Formula	System	Method	Remark	Result
β-Si₃N₄(0001) with 6.0 NH₂/nm² and 6.0 NH/nm²	band of the Si-N stretch of NH2 bonded to Si (mixed with the motion of the slab's own bonds; 9 modes per cell), cell area 1.5 nm²	rev-vdW-DF2	-	average length of the stretching bonds 1.741 Å
interstitial fluorine in low-density amorphous InGaZnO₄ (4.75 g/cm³)	mean value over the sites	DD-PBE0	a learned potential made the glass; not checked against measurements; a lower hop is often missed; one hop doesn't show how mobile it is	lowest barrier to a single site-to-site hop of F, q = -1 0.86 eV
germanium (space group Fd-3m) with a substitutional vanadium concentration of 1.4×10²¹ atoms/cm³ (3.12 at.%)	periodic neutral impurities, r2SCAN lattice of the undoped host, spin-orbit coupling neglected, conduction band minimum taken at the L point	TASK on r²SCAN geometries	not checked against measurements	EV − EF (undoped host with the same number of holes in jellium) 0.540 eV
bare Rh(111)	adsorbed product of the step H2O → OH* + H* (H2O dissociates at a bond to H), coverage 1.01 per nm²	r²SCAN on r²SCAN+rVV10 geometries	the product may have lower forms	work function Φ of the adsorbate/substrate system 4.75 eV